{"formula": "AlAsGaIn2Sb3", "sg": "P1", "xc": "AM05", "remark": "doubtful: it includes the strain energy of another functional's geometry", "mixing enthalpy with respect to Cm In3AlSb3As and Cm Ga3AlSb3As [meV per atom]": 2.073}